Calculated properties

Task: estimate the DFT (r2SCAN) result for Mo substituting for Si at the (110) twin boundary in MnP-type NiSi (substituting on the most open Si site, one solute atom per 0.68 nm²) (remark: not checked against measurements).
Answer: ΔE_seg from a substitutional site in bulk NiSi (negative = attractive) -0.29 eV